| Crystal | Space group | System | Theory | Remark | Result |
|---|---|---|---|---|---|
| a shorted capacitor of polar (Pca21) HfO2 (001) between Mo(110) electrodes | - | 8 cation planes thick, bcc Mo strained to fit the film, abrupt single-domain model, polarization counted from cubic fluorite, with 1/2 O removed for each outermost cation at its top interface, at the bottom electrode | RPBE on r2SCAN+rVV10 geometries | the same calculation in r2SCAN+rVV10 missed its lab check; includes any change in the interface's bonding | change in electron barrier height on polarisation reversal (pointing away from the electrode minus towards it) -0.70 eV |
| Au self-diffusion along the Σ5 (001) twist grain boundary in fcc Au | - | - | DFT (PBEsol) | the same calculation in r2SCAN missed its lab check; may depend on the cell's width | migration energy of the Au self-interstitial atom (SIA) in the [310] direction 0.29 eV; migration energy of the Au self-interstitial atom (SIA) in the [1̄30] direction 0.29 eV |
| CoCp(CO)2 adsorbed on fluorinated bixbyite Y2O3(111), with 3.1 bridging F per nm² | - | coverage 0.52 per nm², intact | ωB97M-V//r2SCAN+rVV10 | not checked against measurements | E_ads (negative for stable adsorption) -1.13 eV |
| hexagonal lanthanum(III) oxide | No. 164 | Va_O–Hf_La center, in its lowest form at each charge | DD-r2SCAN | not checked against measurements | lowest principal value of the elastic dipole tensor for q = +3, EF = E_VBM (positive = expansive) -9.6 eV; elastic dipole P_mid (intermediate eigenvalue, positive for outward expansion of the crystal), charge +3, EF = VBM -9.3 eV; largest principal value of the elastic dipole tensor in charge state +3 with the Fermi level at the VBM (positive for lattice expansion) 0.7 eV |
| N3≡Ga• dangling bond near the SiO₂/Al₀.₂₅Ga₀.₇₅N polar-face interfaces | - | 0.6 Å into the Al0.25Ga0.75N from interface 1, the metal face, (0001), of Al0.25Ga0.75N against SiO2, total charge 0, reaction: among the atoms of Ga• + HCl, a step that breaks Ga-Cl, Ga-H, Ga-O and Cl-H and forms Al-Cl and O-H | r2SCAN + harmonic transition-state theory | one path at one site in one model; a more direct path may be much lower; may include a change elsewhere in the stack; only H's modes are counted, with one too many at the saddle; no tunnelling; not checked against measurements | factor by which the reverse reaction is faster with hydrogen than with deuterium at 125 °C 3.4; factor by which the reverse reaction is faster with hydrogen than with deuterium at 400 °C 1.9 |
| ordered GeSe₀.₇₅S₀.₂₅ | No. 2 | Ru_Ge, an ordered alloy, on the 2i site with 1 S + 2 Se neighbours at a mean 2.53 Å | DD-RSH-CAM | a charge may not be stable | PL FWHM (300 K, hole capture, initial charge -1) 0.34 eV |
| N-containing (101) twin boundary of NiSi (structure type MnP, N in interstitial positions) | - | 0.99 solute atoms per nm² | RPBE | not checked against measurements; a lower structure may exist | segregation energy at the most favorable site relative to the corresponding bulk NiSi site, negative if segregating -1.48 eV |
| ionization of [WO₂(C₃H₃O₄)₂(H₂O)] in water to its conjugate base [WO₂(C₃H₃O₄)₂(OH)]⁻ and H⁺ | - | ligand, in any protonation state: malonate | PBE0-D3(BJ)/SMD//B3LYP-D4 with no outer waters and a literature proton hydration energy | the same calculation in ωB97M-V/SMD missed its lab check; the method's mean absolute error on like measurements is 4.1 log units | pKa value at 25 °C -5.3 |
| bare Ru(0001) | - | band of the Si-C stretch of CH3 bonded to Si (mixed with the rock of CH3 bonded to Si; the higher in wavenumber of 2 such; one mode per cell) at the reacting site after the step SiMe3* → SiMe2* + Me* (earlier: SiMe3(NMe2) dissociates at its bond to NMe2), 1.0 nm² cell | r2SCAN+rVV10 | the product may have lower forms | average length of the stretching bonds 1.896 Å; k∥ (Cartesian, interatomic, along the bond) 12.1 eV/Å²; contrib. of named motion to band 59 % |
| RhAl (rhodium aluminide) | No. 221 | bromine trapped by the rhodium vacancy, Br next to 8 Al and 6 Rh | PBEsol on rescaled r2SCAN geometries | not checked against measurements; the small cell strains the interstitial, raising its energy | interstitial Br–vacancy binding energy without zero-point correction (positive = attractive) 5.32 eV; energy released when the vacancy captures an interstitial Br atom (positive if exothermic, with r²SCAN zero-point correction) 5.35 eV |
| reaction Al(C2H5)2(Cp)* → Al(C2H5)2* + (Cp)* on Al-terminated NiAl(100) | - | - | rev-vdW-DF2 | this method missed its lab check; no saddle was found on the path | apparent barrier along the proposed path, referenced to the gas-phase reactant -2.67 eV |
| first transition state in the aqueous cleavage of the Zn-O bond of Zn(OH)(H2O)2-OZn(OH)(H2O)2 (a cluster model of an oxide of In, Ga, Zn or Sn, such as IGZO or ITO) by H2PO4⁻ | - | 3 further explicit waters, etchant at 1 mol/L, a path on which the metal first binds the new group; at this point: Zn-O forms | B3LYP-D4/C-PCM | - | imaginary frequency (absolute value) 87 cm-1; Zn-O distance (forming bond) 2.697 Å |
| Pb substituting for Cu at the Σ9 (221)[1-10] symmetric tilt grain boundary in fcc Cu | - | one Pb atom per 0.39 nm² of boundary, pulled along its normal at 0 K with the lateral lattice held, 80-site bicrystal 5.1 Å across at its narrowest with boundaries 12 Å apart, strain counted from the clean bicrystal's length, tension positive | RPBE | not fully relaxed | normal stress at 18% strain 5.4 GPa |
| β-Si₃N₄(0001) slab capped with 6.0 NH₂/nm² and 6.0 NH/nm² | - | etch step (*N)2(*NH)Si(OCH3) + HCl(g) → (*N)2SiCl(OCH3)···*NH2 (HCl adding across the Si-N back bond (to *NH)), 1.50 nm² cell | rev-vdW-DF2//r2SCAN+rVV10 | not checked against measurements; a proton is already shared or passed in the adsorbed state | ΔE_ads prior to reaction (< 0 when bound) -1.01 eV |
| aqueous cleavage of the Si-O bond of Si(OH)3-OAs(OH)2 (a cluster model of arsenic-doped oxide) by HF with H3PO4 | - | 3 further explicit waters, etchant at 1 mol/L, its parts already together, associative path | B3LYP-D4/C-PCM | this method missed its lab check | ΔG(lower → upper point) at T = 25 °C using the barrier-determining pair from ωB97M-V 40.3 kJ mol⁻¹ |
| In-Ga-Zn oxide (amorphous, 2:1:1 metal atomic ratio) | - | In atom (bonded to 5 O; 3.18 Å from the defect) at two interstitial H from a split H2 (charge 0; as one H on metal and a hydroxyl; the metals nearest to either H are In at 1.7 Å, Zn at 2.5 Å, Ga at 2.6 Å, In at 2.6 Å and Ga at 3.0 Å) | LAK on r2SCAN geometries | such values missed their lab check, which had only other elements; a learned potential made the glass; the structure isn't a minimum in HSE06 | ¹¹⁵In NQCC (C_Q) 287 MHz |
| S substituting for Cu at the Σ5 (310)[001] symmetric tilt grain boundary in θ-CuAl2 | - | 1.1 solute atoms per nm² | DFT (r2SCAN) | not checked against measurements; may include another fault beside the boundary | segregation energy at the most favorable site relative to the corresponding bulk CuAl₂ site, negative if segregating -0.69 eV |
| ordered Mg₀.₁₂₅Zn₀.₈₇₅Se | No. 216 | P_Zn, an ordered alloy, on the 24g site with 4 Se neighbours at a mean 2.46 Å | r2SCAN with HSE06 band edges | such peaks were too low in GaN | luminescence band maximum for radiative capture of a hole by the defect with charge 0 0.77 eV |
| gas-phase Cl/N(CH₃)₂ exchange between InCl₃ and Al(N(CH₃)₂)3 yielding In(N(CH₃)₂)Cl₂ and Al(N(CH₃)₂)2Cl | - | - | ωB97X-D3(BJ) | - | ΔS of reaction at 1 bar and 298 K 25.8 J/(mol K); ZPE contribution to the enthalpy of reaction 0.2 kJ mol⁻¹ |
| reaction Hf(cyclo[CCHCHCHCH])CpCl* → Hf(cyclo[CCHCHCHCH])Cl* + (Cp)* on Hf/N-terminated HfN(100) | - | - | rev-vdW-DF2 | - | Hf-C bond length in the transition state (breaking bond) 2.63 Å; magnitude of the imaginary frequency at the transition state in the rigid-slab approximation 60 cm-1; transition-state net Bader charge of the adsorbate -1.06 e; ZPE correction to the forward barrier -0.03 eV |
| hydroxylated α-cristobalite SiO₂(101) (single silanols, 4.9 OH/nm²) | - | reaction O-SiH(NMe2)2* + OH → O-SiH(NMe2)(OH)* + NMe2 (ligand's substitution by a radical; following O-H* + SiH(NMe2)3 → O-SiH(NMe2)2* + HNMe2; the grafted Si is bonded to one O of the surface), 1.63 nm² cell | transition-state theory on rev-vdW-DF2//r2SCAN+rVV10 | not checked against measurements; a higher saddle may lie on the way; an electron probably moves, or a bond changes, on adsorption; the products lie above the transition state; the surface has already gained unpaired spins | base-10 log of the elementary-step rate constant, in s⁻¹, from the adsorbed initial state at 100 °C 10.0; base-10 log of the elementary-step rate constant, in s⁻¹, from the adsorbed initial state at 200 °C 10.7; base-10 log of the elementary-step rate constant, in s⁻¹, from the adsorbed initial state at 300 °C 11.1; base-10 log of the elementary-step rate constant, in s⁻¹, from the adsorbed initial state at 400 °C 11.5 |
| bare ZrN(100) | - | ordered monolayer of the thiol C18H38S (R-SH → RS* + ½ H2, R = octadecyl), 4.77 molecules per nm², 1 per cell | rev-vdW-DF2 | this kind of calculation missed its lab check | coating thickness t (highest atom of the surface before coating to highest atom of the monolayer, H ignored) 22.4 Å |
| Ni(Me-amd) adsorbed on Al-terminated Ni2Al3(10-11) | - | Me-amd: N,N'-dimethylacetamidinate | rev-vdW-DF2 | - | net charge of the adsorbed species by Bader analysis -2.58 e; Δφ on adsorption at 1.21 nm² per adsorbate -0.85 eV; highest-frequency harmonic mode of the adsorbate 3068 cm-1 |
| pristine (1̄11) facet of m-HfO₂ | - | surface O atom (bonded to 3 Hf, and to Si of the adsorbate; 0.5 Å below the adsorbate-free surface's top heavy atom) beside intact adsorbed SiH2(NHtBu)2, coverage 0.76 per nm² | r2SCAN ΔSCF on r2SCAN+rVV10 geometries | its lab check passed, but had no case like this; at best metastable, as a reacted form is lower | O 1s binding energy (referenced to the vacuum level of the adsorbate-free surface, calibrated to one measured line) 536.26 eV; O 1s BE shift from the substrate signal 0.77 eV; O 1s XPS shift due to initial-state effects, measured from the substrate's own peak 0.43 eV; O 1s XPS shift due to final-state effects, measured from the substrate's own peak 0.34 eV |